RPBE on rescaled r2SCAN geometries predicts that the Ru_Cu-B_i pair in Cu [No. 225] (periodic simulation cell of 108 sites) (remark: not checked against measurements; the lone B has another site of nearly the same energy; only an order of magnitude, with no vibrational entropy) has a log10 of the equilibrium pairing constant (the pairs' concentration over the product of the lone atoms', all per host atom, in dilute solution at 100 °C) of 13.0 and a log10 of the equilibrium pairing constant (the pairs' concentration over the product of the lone atoms', all per host atom, in dilute solution at 400 °C) of 7.6.